DFT results

## clean tungsten (110) versus OH-terminated amorphous SiO2 (4.1 OH/nm²), initial uptake of (cyclopentadienyl)tris(dimethylamido)hafnium after the inhibitor acetylacetone (enol) (100 Pa; a full layer wherever it stays), precursor pressure of 10 Pa
transition-state theory on r2SCAN+rVV10 (no better than guessing on published processes) results
remark: this method missed its lab check on sticking probabilities; first steps on ideal surfaces, not a film's selectivity; one patch of a glass that a learned potential made; the slab has a lower form; this approach missed its lab check on selectivity; uptake on W(110) may be too low
log10 of the uptake rate on W(110) over that on SiO2 (150 °C): -29.7
log10 of the uptake rate on W(110) over that on SiO2 (250 °C): -26.1
log10 of the uptake rate on W(110) over that on SiO2 (350 °C): -23.7